Calculated properties

1. hexagonal NbVC₂ (#187), -4.5% (0001) biaxial strain: MACE-MPA-0 (machine-learned potential) V/N 10.0 Å^3/atom